DFT results

crystal  method  remark  migration barrier along the easiest direction, referenced to bulk [eV]  migration barrier in the easiest direction minus the bulk's, plus the segregation energy [eV]
diffusion of the pair of substitutional Si and a vacancy on Ta sites along the (10-12) twin boundary in WC-type TaN  r²SCAN  not checked against measurements; not relaxed in its magnetic state  -0.29  -1.81